Computed values

crystal, symmetry, method, net magnetic moment [μB per atom]
Co4GePb, P-6m2, DFT (LDA), 0.5